At the HSE12s level, Ag12AlGa5 (P-62m) (remark: doubtful: it includes the strain energy of another functional's geometry) shows an excess enthalpy over a mechanical mixture of P6̄2m Ag₂Al and P6̄2m Ag₂Ga of -0.303 meV atom⁻¹.